DFT results

Ce-doped monoclinic (P21/c) ZrO2 with 6.25% of the cation sites substituted, the dopants filling adjacent cation planes in turn, normal to the polar phase's c axis, Zr30Ce2O64 cell at its equilibrium lattice parameters; HSE06 on r2SCAN+rVV10 geometries (remark: not checked against measurements); ΔE_HOMO relative to the polar Pca2_1 phase, aligned at the anions -0.03 eV; conduction-band-minimum shift from the polar Pca21 phase's value, anion-aligned -0.03 eV
Si-doped monoclinic (P21/c) HfO2 with 6.25% of the cation sites substituted, the dopants filling adjacent cation planes in turn, normal to the polar phase's c axis, Hf30Si2O64 cell at its equilibrium lattice parameters; HSE06 on r2SCAN+rVV10 geometries (remark: not checked against measurements); ΔE_HOMO relative to the polar Pca2_1 phase, aligned at the anions 0.04 eV; conduction-band-minimum shift from the polar Pca21 phase's value, anion-aligned -0.26 eV
monoclinic (P21/c) HfO2 with Er on 12.5% of the cation sites and compensating vacancies on 3.12% of the O sites, stress-free, one quasi-random Hf28Er4O62 cell; HSE06 on r2SCAN+rVV10 geometries (remark: not checked against measurements; 4f levels left out); ΔE_HOMO relative to the polar Pca2_1 phase, aligned at the anions -0.02 eV; conduction-band-minimum shift from the polar Pca21 phase's value, anion-aligned -0.16 eV
ZrO2:La (monoclinic P21/c, La = 6.25% of cations, compensating V_O = 1.56% of O sites, adjacent cation planes ⊥ polar-phase b filled sequentially with La), Zr30La2O63 cell at its equilibrium lattice parameters; HSE06 on r2SCAN+rVV10 geometries (remark: not checked against measurements); ΔE_HOMO relative to the polar Pca2_1 phase, aligned at the anions -0.07 eV; conduction-band-minimum shift from the polar Pca21 phase's value, anion-aligned -0.06 eV
orthorhombic Pbca (antipolar) Hf0.5Zr0.5O2 doped with W at a 6.25% cation-site fraction, charge balanced by cation vacancies at a 3.12% cation-site fraction, zero external stress, random alloy modelled by one Zr15Hf14W2O64 SQS; HSE06 on r2SCAN+rVV10 geometries (remark: not checked against measurements); ΔE_HOMO relative to the polar Pca2_1 phase, aligned at the anions 0.06 eV; conduction-band-minimum shift from the polar Pca21 phase's value, anion-aligned -0.13 eV
tetragonal (P42/nmc) ZrO2 with Si on 6.25% of the cation sites and uncompensated vacancies on 3.12% of the O sites, stress-free, one quasi-random Zr30Si2O62 cell; HSE06 on r2SCAN+rVV10 geometries (remark: not checked against measurements); ΔE_HOMO relative to the polar Pca2_1 phase, aligned at the anions 0.05 eV; conduction-band-minimum shift from the polar Pca21 phase's value, anion-aligned 0.03 eV
niobium- and nitrogen-doped Hf0.5Zr0.5O2 in the nonpolar Pbcn o-phase (12.5% of cation sites and 6.25% of anion sites, respectively), zero external stress, random alloy modelled by one Hf14Zr14Nb4O60N4 SQS; HSE06 on r2SCAN+rVV10 geometries (remark: not checked against measurements); ΔE_HOMO relative to the polar Pca2_1 phase, aligned at the anions -0.24 eV; conduction-band-minimum shift from the polar Pca21 phase's value, anion-aligned 0.30 eV
Sn-doped monoclinic HfO2 (P21/c) with 3.12% of cation sites doped and uncompensated O vacancies on 1.56% of O sites, zero external stress, random alloy modelled by one Hf31SnO63 SQS; HSE06 on r2SCAN+rVV10 geometries (remark: not checked against measurements); ΔE_HOMO relative to the polar Pca2_1 phase, aligned at the anions 0.03 eV; conduction-band-minimum shift from the polar Pca21 phase's value, anion-aligned -0.08 eV
t-phase Hf0.5Zr0.5O2 (P42/nmc) with 12.5% Al (cation-site basis) and 3.12% compensating O vacancies (O-site basis), zero external stress, random alloy modelled by one Hf14Zr14Al4O62 SQS; HSE06 on r2SCAN+rVV10 geometries (remark: not checked against measurements; the polar phase is strongly distorted; a more distorted form of the stress-free polar phase is lower; the tetragonal cell is distorted, and is tetragonal only on average); ΔE_HOMO relative to the polar Pca2_1 phase, aligned at the anions 0.04 eV; conduction-band-minimum shift from the polar Pca21 phase's value, anion-aligned 0.56 eV
antipolar Pbca-ZrO2 with 6.25% of the host cations replaced by lanthanum and 6.25% by tantalum, zero external stress, random alloy modelled by one Zr28La2Ta2O64 SQS; HSE06 on r2SCAN+rVV10 geometries (remark: not checked against measurements); ΔE_HOMO relative to the polar Pca2_1 phase, aligned at the anions -0.05 eV; conduction-band-minimum shift from the polar Pca21 phase's value, anion-aligned -0.15 eV
antipolar orthorhombic Hf0.5Zr0.5O2 (Pbca) with 6.25 cat.% Al, 3.12 cat.% Ce and charge-compensating oxygen vacancies (1.56% of O sites), zero external stress, random alloy modelled by one Zr15Hf14Al2CeO63 SQS; HSE06 on r2SCAN+rVV10 geometries (remark: not checked against measurements); ΔE_HOMO relative to the polar Pca2_1 phase, aligned at the anions -0.09 eV; conduction-band-minimum shift from the polar Pca21 phase's value, anion-aligned 0.17 eV
monoclinic (P21/c) ZrO2 with La on 3.12% of the cation sites and F on 1.56% of the anion sites, stress-free, one quasi-random Zr31LaO63F cell; HSE06 on r2SCAN+rVV10 geometries (remark: not checked against measurements); ΔE_HOMO relative to the polar Pca2_1 phase, aligned at the anions -0.01 eV; conduction-band-minimum shift from the polar Pca21 phase's value, anion-aligned -0.28 eV
tetragonal (P42/nmc) ZrO2 with Gd on 12.5% of the cation sites, Ge on 6.25% of the cation sites and compensating vacancies on 3.12% of the O sites, stress-free, one quasi-random Zr26Gd4Ge2O62 cell; HSE06 on r2SCAN+rVV10 geometries (remark: not checked against measurements; the polar phase is strongly distorted; 4f levels left out); ΔE_HOMO relative to the polar Pca2_1 phase, aligned at the anions 0.02 eV; conduction-band-minimum shift from the polar Pca21 phase's value, anion-aligned 0.11 eV
Ti:HfO2 in the antipolar Pbca phase, 12.5 cation% Ti, zero external stress, random alloy modelled by one Hf28Ti4O64 SQS; HSE06 on r2SCAN+rVV10 geometries (remark: not checked against measurements); ΔE_HOMO relative to the polar Pca2_1 phase, aligned at the anions -0.11 eV; conduction-band-minimum shift from the polar Pca21 phase's value, anion-aligned -0.08 eV
lutetium-doped Hf0.5Zr0.5O2, monoclinic P21/c polymorph, 12.5% cation-site substitution, 3.12% of O sites vacant as compensation, zero external stress, random alloy modelled by one Hf14Zr14Lu4O62 SQS; HSE06 on r2SCAN+rVV10 geometries (remark: not checked against measurements); ΔE_HOMO relative to the polar Pca2_1 phase, aligned at the anions -0.02 eV; conduction-band-minimum shift from the polar Pca21 phase's value, anion-aligned -0.24 eV
antipolar orthorhombic (Pbca) Hf0.5Zr0.5O2 with Si on 3.12% of the cation sites, stress-free, one quasi-random Zr16Hf15SiO64 cell; HSE06 on r2SCAN+rVV10 geometries (remark: not checked against measurements); ΔE_HOMO relative to the polar Pca2_1 phase, aligned at the anions 0.03 eV; conduction-band-minimum shift from the polar Pca21 phase's value, anion-aligned -0.19 eV
antipolar orthorhombic (Pbca) HfO2 with Te on 6.25% of the cation sites, stress-free, one quasi-random Hf30Te2O64 cell; HSE06 on r2SCAN+rVV10 geometries (remark: not checked against measurements); ΔE_HOMO relative to the polar Pca2_1 phase, aligned at the anions 0.04 eV; conduction-band-minimum shift from the polar Pca21 phase's value, anion-aligned -0.19 eV
antipolar orthorhombic Hf0.5Zr0.5O2 (Pbca) with 3.12 cat.% Y, 3.12 cat.% Ga and charge-compensating oxygen vacancies (1.56% of O sites), zero external stress, random alloy modelled by one Hf15Zr15YGaO63 SQS; HSE06 on r2SCAN+rVV10 geometries (remark: not checked against measurements); ΔE_HOMO relative to the polar Pca2_1 phase, aligned at the anions -0.15 eV; conduction-band-minimum shift from the polar Pca21 phase's value, anion-aligned 0.08 eV
tetragonal P42/nmc HfO2 with Al and Ta substituting 6.25% and 6.25% of the cations, respectively, zero external stress, random alloy modelled by one Hf28Al2Ta2O64 SQS; HSE06 on r2SCAN+rVV10 geometries (remark: not checked against measurements; the tetragonal cell is distorted, and is tetragonal only on average); ΔE_HOMO relative to the polar Pca2_1 phase, aligned at the anions -0.16 eV; conduction-band-minimum shift from the polar Pca21 phase's value, anion-aligned -0.15 eV
t-Hf0.5Zr0.5O2 (space group P42/nmc) with 6.25% Y on cation sites, 1.56% compensating V_O and 1.56% uncompensated V_O, each per O site, zero external stress, random alloy modelled by one Hf15Zr15Y2O62 SQS; HSE06 on r2SCAN+rVV10 geometries (remark: not checked against measurements); ΔE_HOMO relative to the polar Pca2_1 phase, aligned at the anions 0.42 eV; conduction-band-minimum shift from the polar Pca21 phase's value, anion-aligned 0.74 eV
lead-doped ZrO2, monoclinic P21/c polymorph, 6.25% cation-site substitution, 3.12% of O sites vacant as compensation, zero external stress, random alloy modelled by one Zr30Pb2O62 SQS; HSE06 on r2SCAN+rVV10 geometries (remark: not checked against measurements); ΔE_HOMO relative to the polar Pca2_1 phase, aligned at the anions -0.03 eV; conduction-band-minimum shift from the polar Pca21 phase's value, anion-aligned 0.01 eV
tetragonal polymorph of ZrO2 (P42/nmc) with cerium replacing 6.25% of the host cations, zero external stress, random alloy modelled by one Zr30Ce2O64 SQS; HSE06 on r2SCAN+rVV10 geometries (remark: not checked against measurements); ΔE_HOMO relative to the polar Pca2_1 phase, aligned at the anions -0.20 eV; conduction-band-minimum shift from the polar Pca21 phase's value, anion-aligned 0.10 eV
t-phase HfO2 (P42/nmc) with 6.25% Ni (cation-site basis) and 3.12% compensating O vacancies (O-site basis), zero external stress, random alloy modelled by one Hf30Ni2O62 SQS; HSE06 on r2SCAN+rVV10 geometries (remark: not checked against measurements; the tetragonal cell is distorted, and is tetragonal only on average); ΔE_HOMO relative to the polar Pca2_1 phase, aligned at the anions 0.09 eV; conduction-band-minimum shift from the polar Pca21 phase's value, anion-aligned 0.57 eV
antipolar orthorhombic (Pbca) HfO2 with Cd on 6.25% of the cation sites and compensating vacancies on 3.12% of the O sites, stress-free, one quasi-random Hf30Cd2O62 cell; HSE06 on r2SCAN+rVV10 geometries (remark: not checked against measurements); ΔE_HOMO relative to the polar Pca2_1 phase, aligned at the anions -0.13 eV; conduction-band-minimum shift from the polar Pca21 phase's value, anion-aligned -0.01 eV
monoclinic (P21/c) ZrO2 with Pb on 3.12% of the cation sites and compensating vacancies on 1.56% of the O sites, stress-free, one quasi-random Zr31PbO63 cell; HSE06 on r2SCAN+rVV10 geometries (remark: not checked against measurements); ΔE_HOMO relative to the polar Pca2_1 phase, aligned at the anions 0.09 eV; conduction-band-minimum shift from the polar Pca21 phase's value, anion-aligned -0.03 eV
Sn-doped orthorhombic Pbcn HfO2 with 12.5% of cation sites doped, zero external stress, random alloy modelled by one Hf28Sn4O64 SQS; HSE06 on r2SCAN+rVV10 geometries (remark: not checked against measurements); ΔE_HOMO relative to the polar Pca2_1 phase, aligned at the anions -0.37 eV; conduction-band-minimum shift from the polar Pca21 phase's value, anion-aligned 0.01 eV
antipolar Pbca polymorph of HfO2 containing 6.25% aluminum in its cation sublattice and 3.12% fluorine in its anion sublattice, zero external stress, random alloy modelled by one Hf30Al2O62F2 SQS; HSE06 on r2SCAN+rVV10 geometries (remark: not checked against measurements); ΔE_HOMO relative to the polar Pca2_1 phase, aligned at the anions 0.09 eV; conduction-band-minimum shift from the polar Pca21 phase's value, anion-aligned -0.17 eV
non-polar Pbcn phase of HfO2 with 3.12% of the cations replaced by Mn and 1.56% of the O sites vacant for charge compensation, zero external stress, random alloy modelled by one Hf31MnO63 SQS; HSE06 on r2SCAN+rVV10 geometries (remark: not checked against measurements); ΔE_HOMO relative to the polar Pca2_1 phase, aligned at the anions 0.38 eV; conduction-band-minimum shift from the polar Pca21 phase's value, anion-aligned -0.14 eV
m-phase HfO2 (P21/c) containing gadolinium at 12.5% and tantalum at 12.5% of all cations, zero external stress, random alloy modelled by one Hf24Gd4Ta4O64 SQS; HSE06 on r2SCAN+rVV10 geometries (remark: not checked against measurements; 4f levels left out); ΔE_HOMO relative to the polar Pca2_1 phase, aligned at the anions 0.00 eV; conduction-band-minimum shift from the polar Pca21 phase's value, anion-aligned -0.20 eV
monoclinic (P21/c) ZrO2 with Y on 12.5% of the cation sites and compensating vacancies on 3.12% of the O sites, with the dopants clustered on neighbouring sites, Zr28Y4O62 cell at its equilibrium lattice parameters; HSE06 on r2SCAN+rVV10 geometries (remark: not checked against measurements; the polar phase is strongly distorted); ΔE_HOMO relative to the polar Pca2_1 phase, aligned at the anions -0.03 eV; conduction-band-minimum shift from the polar Pca21 phase's value, anion-aligned -0.29 eV
P42/nmc-phase ZrO2 with 12.5% La and 6.25% Ti cation substitution, compensated by vacancies on 3.12% of the O sites, zero external stress, random alloy modelled by one Zr26La4Ti2O62 SQS; HSE06 on r2SCAN+rVV10 geometries (remark: not checked against measurements; the polar phase is strongly distorted; the tetragonal cell is distorted, and is tetragonal only on average); ΔE_HOMO relative to the polar Pca2_1 phase, aligned at the anions -0.02 eV; conduction-band-minimum shift from the polar Pca21 phase's value, anion-aligned 0.44 eV
antimony-doped HfO2, monoclinic P21/c polymorph, 18.8% cation-site substitution, 4.69% of O sites vacant as compensation, zero external stress, random alloy modelled by one Hf26Sb6O61 SQS; HSE06 on r2SCAN+rVV10 geometries (remark: not checked against measurements); ΔE_HOMO relative to the polar Pca2_1 phase, aligned at the anions 0.26 eV; conduction-band-minimum shift from the polar Pca21 phase's value, anion-aligned -0.44 eV